Simulation summary

Formula; Space group; Theory; Photon energy at which the direct absorption coefficient reaches 1 μm⁻¹ [eV]; Theoretical offset of the absorption onset above the band gap [eV]; Photon energy at which the direct absorption coefficient reaches 10 μm⁻¹ [eV]; α_dir(589 nm) [per μm]; Maximum theoretical PV efficiency for a 0.5-micrometer-thick absorber (direct absorption only) [%]
monoclinic C7H5N4Tl; C2/c; r2SCAN+rVV10 shifted to the HSE06 gap; 4.34; 0.04; 4.38; 0.00; 0.0
monoclinic indium vanadate (InVO4); C2/m; r2SCAN shifted to the HSE06 gap; 3.64; 0.22; 3.75; 0.00; 0.7
H5As3O10; P-1; r2SCAN+rVV10 shifted to the HSE06 gap; 5.79; 0.25; 6.60; 0.00; 0.0
monoclinic C10H14NO5P; P2_1; r2SCAN+rVV10 shifted to the HSE06 gap; 5.16; 0.53; 5.52; 0.00; 0.0